Computed values

crystal; system; method; remark; quadrupole coupling C_Q of ⁶⁷Zn [MHz]
amorphous InGaZnO4; "Zn atom (bonded to 4 O; 3.69 Å from the defect) at an O vacancy (charge +2; the missing O was bonded to 1 Ga and 2 Zn; nearest metals Zn at 1.9 Å, Ga at 2.1 Å, Zn at 2.6 Å, Zn at 2.8 Å and Zn at 3.3 Å)"; HSE06 on r²SCAN geometries; "such values missed their lab check; a learned potential made the glass"; 36.8